Simulation summary

compound  symmetry  theory  electron count per formula unit in the interstitial region
Sr$_6$Pd$_2$In  Immm, orthorhombic  DFT (r2SCAN)  0.48